Simulation summary

TM predicts that Sr2TiRuO6 (space group I4/m) (pressure: 5 GPa) has a net moment of 0.2 μB per atom.
PET-MAD-S 1.6 (machine-learned potential) gives ordered Cd0.2Hg0.8S0.8Se0.2 (space group R3m) an energy of formation of -0.3 eV per atom.
DFT-r2SCAN gives spinel nickel orthogermanate (under biaxial strain of +2% in the (001) plane) a largest spin moment on one atom of 1.678 μB, an energy relative to the unstrained cell of 7.587 meV/atom and a mean in-plane stress, positive in tension of 5.955 GPa. Experimentally, unstrained Ni2GeO4 (cubic, Fd-3m) has an ordered moment of 2.2 μB (for Ni, 4.2 K).
DFT (LDA) gives ordered CaAuP0.5Sb0.5 (space group P3m1) (pressure: 4 GPa) a density of states within about 0.2 eV of the Fermi level of 0.119 states/eV per atom.